First-principles data

- the reaction CCHC(C)CHCCHC* → CCHC(C)CHC* + CHC* on Ru(10-11): rev-vdW-DF2 d(C–C) at the saddle point for the bond being cleaved 1.93 angstrom, abs(ν_imag) at the TS, rigid slab 275 cm⁻¹, transition-state net Bader charge of the adsorbate -2.11 e, ΔE_ZPE‡ for the forward reaction -0.08 eV
- dissociation of an adsorbed C6 chain into 2 adsorbed CCC fragments on the Mo(321) surface, chain-C6: a chain of bare carbon atoms: rev-vdW-DF2 d(C–C) at the saddle point for the bond being cleaved 1.97 angstrom, abs(ν_imag) at the TS, rigid slab 251 cm⁻¹, transition-state net Bader charge of the adsorbate -3.72 e, ΔE_ZPE‡ for the forward reaction -0.05 eV
- the reaction acac* → CH3C(CH)O* + CH3CO* on Al/Co-terminated CoAl(110), acac: acetylacetonate: rev-vdW-DF2 d(C–C) at the saddle point for the bond being cleaved 1.85 angstrom, abs(ν_imag) at the TS, rigid slab 298 cm⁻¹, transition-state net Bader charge of the adsorbate -1.81 e, ΔE_ZPE‡ for the forward reaction -0.06 eV
- elementary step CHCCH* + * → CHC* + CH* on Rh(111): rev-vdW-DF2 d(C–C) at the saddle point for the bond being cleaved 1.89 angstrom, abs(ν_imag) at the TS, rigid slab 235 cm⁻¹, transition-state net Bader charge of the adsorbate -0.68 e, ΔE_ZPE‡ for the forward reaction -0.08 eV
- decomposition of adsorbed CH2CCC to adsorbed CH2C and adsorbed C2 on Co/Si-terminated CoSi(100): rev-vdW-DF2 d(C–C) at the saddle point for the bond being cleaved 2.05 angstrom, abs(ν_imag) at the TS, rigid slab 410 cm⁻¹, transition-state net Bader charge of the adsorbate -2.72 e, ΔE_ZPE‡ for the forward reaction -0.07 eV
- elementary step CHCHCHCHCHCHCC* + * → CHCHCHCC* + CHCHCH* on Cu(111): rev-vdW-DF2 d(C–C) at the saddle point for the bond being cleaved 2.30 angstrom, abs(ν_imag) at the TS, rigid slab 197 cm⁻¹, transition-state net Bader charge of the adsorbate -1.52 e, ΔE_ZPE‡ for the forward reaction -0.09 eV
- reaction C2* → 2 C* on Si-terminated tetragonal MoSi2(112): rev-vdW-DF2 (remark: the surface itself rearranges; a much lower path may exist) d(C–C) at the saddle point for the bond being cleaved 1.92 angstrom, abs(ν_imag) at the TS, rigid slab 221 cm⁻¹, transition-state net Bader charge of the adsorbate -3.34 e, ΔE_ZPE‡ for the forward reaction -0.06 eV
- decomposition of adsorbed CHCHCHCHCH to adsorbed CHCHCHCH and adsorbed CH on N/Ti-terminated TiN(100): rev-vdW-DF2 d(C–C) at the saddle point for the bond being cleaved 2.33 angstrom, abs(ν_imag) at the TS, rigid slab 161 cm⁻¹, transition-state net Bader charge of the adsorbate -0.97 e, ΔE_ZPE‡ for the forward reaction -0.03 eV
- dissociation of CH2C* into CH2* and C* on Mo/N-terminated β-Mo2N(001): rev-vdW-DF2 d(C–C) at the saddle point for the bond being cleaved 2.19 angstrom, abs(ν_imag) at the TS, rigid slab 330 cm⁻¹, transition-state net Bader charge of the adsorbate -1.43 e, ΔE_ZPE‡ for the forward reaction -0.07 eV
- carbon-depositing step CCCC* → CCC* + C* on mixed aluminum/iridium-terminated IrAl(110): rev-vdW-DF2 d(C–C) at the saddle point for the bond being cleaved 2.11 angstrom, abs(ν_imag) at the TS, rigid slab 378 cm⁻¹, transition-state net Bader charge of the adsorbate -2.03 e, ΔE_ZPE‡ for the forward reaction -0.07 eV
- reaction chain-C6* → CCCCC* + C* on Si-terminated MnP-type RhSi(011) (axes b < a < c), chain-C6: a chain of bare carbon atoms: rev-vdW-DF2 d(C–C) at the saddle point for the bond being cleaved 2.31 angstrom, abs(ν_imag) at the TS, rigid slab 155 cm⁻¹, transition-state net Bader charge of the adsorbate -3.06 e, ΔE_ZPE‡ for the forward reaction -0.07 eV